Simulation summary

According to DFT-r2SCAN, a Si dangling bond (backed by three Si, a centre of the Pb family) with added SH near the interface of interface between SiO2 and Si(001) in model 3 (0.9 Å from interface 1 on the Si side) (remark: one site in one model; this method missed its lab check) has a S–H interatomic distance, q = 0 of 1.346 Å, a harmonic S-H bond-stretching frequency, q = 0 of 2652 1/cm, an anharmonic S–H stretching frequency, charge state 0 of 2556 1/cm, a S-D stretch frequency in the harmonic approximation, charge state 0 of 1904 1/cm and an anharmonic S–D stretching-mode wavenumber (q = 0) of 1854 1/cm.
According to ωB97X-D3(BJ), gaseous H2S2⁺ (doublet, cation of: disulfane) has an internuclear distance of the S–H bond of 1.351 Å and a sulfur–sulfur distance of 1.975 Å.